formation of [Zn(C$_6$H$_4$O$_2$)$_2$]²⁻ from [Zn(C$_6$H$_4$O$_2$)(H$_2$O)$_4$] and C$_6$H$_4$O$_2$²⁻ with release of 4 H$_2$O in aqueous solution, ligand, in any protonation state: catecholate; ωB97M-V/SMD//B3LYP-D4 with no outer waters (remark: this method missed its lab check; the method's mean absolute error on like measurements is 8.1 log units); log K for binding at 25 °C: 23.3; standard reaction Gibbs energy at 25 °C: -133.0 kJ/mol
gas-phase dissociative ionization e⁻ + Ru(NMe2) → Ru⁺ + NMe2 + 2 e⁻; PBE0-D3(BJ)//ωB97X-D3(BJ) (remark: not checked against measurements; an atom's spin-orbit lowering may be too small); minimum energy thermochemically required for the reaction at 0 K: 9.50 eV
amorphous In2O3, In atom (neighbours O at 2.05, 2.13, 2.17 and 2.20 Å; H at 1.82 Å; nearest metal In at 3.24 Å; 1.82 Å from the defect) at interstitial H (charge -1; as H on metal; nearest metals In at 1.8 Å, In at 2.0 Å, In at 2.5 Å, In at 3.3 Å and In at 3.7 Å); HSE06 ΔSCF on r²SCAN geometries (remark: not checked against measurements; a learned potential made the glass; usually not the lowest form at this charge; without the cell's charged background, about 0.2 eV higher per unit of positive charge); In 3d core-level binding energy shift relative to the In average in the defect-free film: -0.08 eV
the reaction RuH2(PF3)4* → RuH(PF3)4* + H* on Ru/Si-terminated CsCl-type RuSi(110); RPBE//rev-vdW-DF2 (remark: this method puts whole depositions too far uphill); ΔE$_r$ (each adsorbed species calculated separately): -0.06 eV
a-SiO$_2$ slab with 4.1 surface OH per nm², reaction O-H* + Hf(MeCp)2Me(OMe) → O-Hf(MeCp)2(OMe)* + CH4 (Hf(MeCp)2Me(OMe) = methoxo(methyl)bis(methylcyclopentadienyl)hafnium), at a gas pressure of 10 Pa, in a 1.45 nm² simulation cell; transition-state theory on r²SCAN+rVV10 (remark: this method missed its lab check on sticking probabilities; a lower path may exist; one patch of a glass that a learned potential made; the reference surface relaxed to a lower form; the slab has a lower form; with estimated vibrations); log10 of the net rate per site in s⁻¹ at 150 °C, ignoring competing reactions: 3.4; log10 of the net rate per site in s⁻¹ at 250 °C, ignoring competing reactions: 3.3; log10 of the net rate per site in s⁻¹ at 350 °C, ignoring competing reactions: 2.2; log10 of the net rate per site in s⁻¹ at 450 °C, ignoring competing reactions: 1.4
a-Ta$_2$O$_5$ slab with 4.7 surface OH per nm², reaction Mo(C6H6)2 → Mo(C6H6)* + C6H6, 1.27 nm² supercell; optB88-vdW//r²SCAN+rVV10 (remark: not checked against measurements; a structure isn't fully relaxed; one patch of a glass that a learned potential made; the slab has a lower form); energy of the separated products relative to the separated reactants: 1.50 eV; reaction energy from the separated reactants to the separated products, with the surface annealed: 0.93 eV
gaseous RuHCl3, name: trichlorohydridoruthenium; B2GP-PLYP-D3(BJ)//ωB97X-D3(BJ) (remark: a ground state's spin is unsure); singlet–triplet splitting ΔE$_{ST}$ (triplet minus singlet, no ZPE): 0.13 eV
CH$_3$NHCH$_2$/Ir(111) adsorption system; r²SCAN+rVV10//rev-vdW-DF2 (remark: the same calculation in rev-vdW-DF2 missed its lab check); energy of formation from CH$_4$(g), NH$_3$(g) and H$_2$(g): 0.58 eV
rutile-type TiO$_2$ with 4 substitutional La on the Ti sublattice and 2 vacancies on the O sublattice per 8-formula-unit cell, lowest arrangement found, stress-free, space group Cc, the ideal rutile cell's axes a ≤ b; DFT-PBEsol (remark: not checked against measurements; the rutile cell is probably only metastable; the rutile cell is partly reconstructed); a: 4.841 Å; lattice parameter b: 4.841 Å; c: 3.312 Å; volume per f.u.: 38.48 Å³; maximum angular distortion of the unit cell from 90°: 7.2 °
intermediate species formed as TaI$_5$ and N$_2$H$_4$ undergo gas-phase protonolysis to Ta(NH$_2$NH)I$_4$ and HI, singlet, of the bonds that change in the reaction only the original H-N and the new Ta-N are present; ωB97X-D3(BJ); Ta-I internuclear distance for the bond broken in going from reactants to products: 4.69 Å; MBO of the Ta–I bond that breaks in the reaction: 0.05; H-N internuclear distance for the bond broken in going from reactants to products: 1.06 Å; MBO of the H–N bond that breaks in the reaction: 0.81; r_Ta–N (bond formed during the reaction): 2.19 Å; Mayer bond order for the tantalum–nitrogen bond established in the course of the reaction: 1.20
neutral Fe atom interacting with a neutral Br atom in vacuum, lowest electronic state found, relative to the separated-atom limit; scalar-relativistic LDA (remark: not checked against measurements); V(r = 2 Å): -3.911 eV
dissociation of gas-phase TiCl(NH$_2$)⁺ into Ti(NH$_2$)⁺ and Cl; ωB97M-V//ωB97X-D3(BJ) (remark: not checked against measurements); dissociation energy at 0 K: 4.07 eV